Formula	Symmetry	Case	Method	Result
Ba3V2O8	R-3m	Pm on Ba's site, site 6c at 0 0 0.21, in the growth that favours it most	r²SCAN with HSE06 band edges	formation energy with the Fermi level at midgap -0.05 eV
Co3PaO6	P-1	-	DFT-r2SCAN	molecular-field ordering temperature 263 K; Weiss constant θ -29 K
Ta3VFe2	P4/mmm	-	r²SCAN + spin-orbit coupling	V orbital moment for magnetization along the c axis -0.127 μB; Fe orbital moment for magnetization along the c axis 0.035 μB; orbital magnetic moment of vanadium with spins along the a axis -0.089 μB
tetragonal Sr3SiO5(101) deposited on hexagonal InN(0001)A	-	-	r²SCAN+rVV10	interface dipole Δ -1.15 eV
PN2H	P2_12_12_1	-	DFT-r2SCAN	conduction-band polaron mass 1.6 mₑ
VMoMnFeAl	R3m	-	DFT-r2SCAN	Weiss constant θ -35 K
BiInO3	Pcca	-	r²SCAN + spin-orbit coupling	conductivity-to-relaxation-time ratio (undoped, a direction, 900 K) 0.00027 ×10¹⁸ per Ω m s; undoped conductivity σ along lattice vector b divided by scattering time τ at 900 K 0.00020 ×10¹⁸ per Ω m s; σ_c/τ (undoped, 900 K) 0.00020 ×10¹⁸ per Ω m s
Cu2GaAlS4	I-42m	-	DFT-r2SCAN	powder SHG coefficient 0.86 pm/V; maximum SHG coefficient d for parallel pump and harmonic polarizations 1.18 pm/V; Miller δ 0.005 pm/V